Computed values

Within RPBE//r²SCAN+rVV10, the ligand transfer F* + AlH(CH3)2 → H* + AlF(CH3)2, which hands H to a top Al atom (originally bonded to 2 O and 2 F) on amorphous Al$_2$O$_3$ film surface carrying 7.2 fluorine atoms per nm² (1.11 nm² surface cell) (remark: r2SCAN+rVV10 missed its lab check on barriers; no saddle was found; one patch of a glass that a learned potential made; the barrier may be largely the molecule's release from another site; the surface is metastable, as it has a lower form) is found to have an activation energy from the adsorbed state of 0.48 eV.